DFT results

| Compound | System | Theory | Remark | E_initial (ref. neutral site + isolated H atom) [eV] |
|---|---|---|---|---|
| regular Si-O bond near the interface of HfO2/nitrided SiO2 on Si(001) | 1.4 Å into the amorphous SiO2 from interface 2, the first interface of SiO2 with HfO2, total charge 0, reaction: among the atoms of Si-O + a free H atom, a step that breaks Hf-O and Hf-O and forms Hf-O, Hf-O, Hf-O and O-H | r²SCAN+rVV10 | one path at one site in one model; may include a change elsewhere in the stack; not checked against measurements | -0.19 |